HSE06 run on wurtzite AlN, substitutional Sn on the Al site complexed with an Al-site vacancy, most stable configuration on the diffusion path (remark: a rival form or path lies close; not checked against measurements) finished: lowest of the three principal elastic dipole components, charge -2, Fermi level pinned to the VBM (positive = lattice dilation) = -0.7 eV, intermediate principal component of the defect elastic dipole in charge state -2, Fermi energy at the valence-band maximum, positive for a defect that expands the host = 26.4 eV, P1 in the -2 charge state for EF = Ev (elastic dipole principal values ordered P1 ≥ P2 ≥ P3, positive for dilatation of the crystal) = 26.4 eV
DD-r2SCAN run on ZnGaInO4 (No. 10), substitutional Sb on the Ga site, ordered-cation model, ground-state structure for each q (remark: not checked against measurements) finished: lowest principal value of the force dipole tensor at defect charge q = 0 (positive when it dilates the crystal) = 8.2 eV, intermediate eigenvalue of the elastic dipole tensor in charge state 0 (positive for lattice expansion) = 14.8 eV, maximum eigenvalue of the elastic dipole tensor Pij for q = 0 (positive = expansive) = 18.6 eV
HSE06 run on hexagonal La2O3, substitutional Mg on the La site complexed with a La-site vacancy, most stable configuration on the diffusion path (remark: the pair may not be bound; a rival form or path lies close; not checked against measurements) finished: lowest of the three principal elastic dipole components, charge -4, Fermi level pinned to the VBM (positive = lattice dilation) = 1.6 eV, intermediate principal component of the defect elastic dipole in charge state -4, Fermi energy at the valence-band maximum, positive for a defect that expands the host = 5.5 eV, P1 in the -4 charge state for EF = Ev (elastic dipole principal values ordered P1 ≥ P2 ≥ P3, positive for dilatation of the crystal) = 6.0 eV
r2SCAN run on β-Si3N4, substitutional Sn on the Si site, energetically preferred configuration in each charge state (remark: not checked against measurements) finished: lowest principal value of the force dipole tensor at defect charge q = 0 (positive when it dilates the crystal) = 16.1 eV, intermediate eigenvalue of the elastic dipole tensor in charge state 0 (positive for lattice expansion) = 19.4 eV, maximum eigenvalue of the elastic dipole tensor Pij for q = 0 (positive = expansive) = 20.3 eV
HSE06 run on cubic GaP, substitutional Si on the Ga site complexed with a H interstitial defect, energetically preferred configuration in each charge state (remark: the pair may not be bound; not checked against measurements) finished: lowest of the three principal elastic dipole components, charge +2, Fermi level pinned to the VBM (positive = lattice dilation) = 3.2 eV, intermediate principal component of the defect elastic dipole in charge state +2, Fermi energy at the valence-band maximum, positive for a defect that expands the host = 3.6 eV, P1 in the +2 charge state for EF = Ev (elastic dipole principal values ordered P1 ≥ P2 ≥ P3, positive for dilatation of the crystal) = 8.8 eV
r2SCAN run on wurtzite GaN (P63mc), Ge on Ga's site next to O on N's site, in its lowest form at each charge (remark: not checked against measurements) finished: lowest principal value of the force dipole tensor at defect charge q = 0 (positive when it dilates the crystal) = 1.6 eV, intermediate eigenvalue of the elastic dipole tensor in charge state 0 (positive for lattice expansion) = 2.5 eV, maximum eigenvalue of the elastic dipole tensor Pij for q = 0 (positive = expansive) = 13.0 eV
PBEsol run on HfSiO4 (I41/amd), interstitial Ga, in the lowest form on its migration path (remark: not checked against measurements) finished: lowest of the three principal elastic dipole components, charge +1, Fermi level pinned to the VBM (positive = lattice dilation) = 6.9 eV, intermediate principal component of the defect elastic dipole in charge state +1, Fermi energy at the valence-band maximum, positive for a defect that expands the host = 16.6 eV, P1 in the +1 charge state for EF = Ev (elastic dipole principal values ordered P1 ≥ P2 ≥ P3, positive for dilatation of the crystal) = 22.0 eV
DD-r2SCAN run on wurtzite ZnO (No. 186), Zn-site vacancy, energetically preferred configuration in each charge state (remark: not checked against measurements) finished: lowest of the three principal elastic dipole components, charge -2, Fermi level pinned to the VBM (positive = lattice dilation) = 0.8 eV, intermediate principal component of the defect elastic dipole in charge state -2, Fermi energy at the valence-band maximum, positive for a defect that expands the host = 1.6 eV, P1 in the -2 charge state for EF = Ev (elastic dipole principal values ordered P1 ≥ P2 ≥ P3, positive for dilatation of the crystal) = 1.6 eV